compound & symmetry & case & method & remark & result \\
\hline
CuRhO$_2$ & P6$_3$/mmc, no. 194 & - & M05-2X & - & calculated smallest direct gap 6.638 eV \\
In3GaSe4I4 & P1 & - & PET-OMat-S+D3(BJ) (machine-learned potential) & - & formation energy -0.6 eV/atom \\
SrCa$_5$O$_6$ & C2/m, no. 12 & (001)-plane biaxial strain: -1.5% & r2SCAN & - & lattice constant a 5.865 Å; lattice constant b 10.16 Å; lattice constant c 5.986 Å; density 3.783 g/cm³; mean distance to the nearest neighbour 2.363 Å; shortest distance from Sr to its first shell of neighbours 2.477 Å \\
Sr2Ca2SiGeO8 & C2 & - & HSE06 & - & calculated band gap 5.5 eV \\
Li$_2$CrOF$_5$ & Cm, no. 8 & - & r2SCAN & - & largest spin moment on one atom 0.970 μB \\
MgCd$_2$S$_3$ & P3m1, no. 156 & (0001)-plane biaxial strain: -1% & PBEsol & without LO-TO splitting & highest zone-center phonon frequency 373 cm-1 \\
RuCu$_3$ & I4/mmm, no. 139 & - & HSE06 & - & volume 12 Å³/atom \\
MoIr2Cu & P4/mmm & - & LDA & - & calculated band gap 0.0 eV \\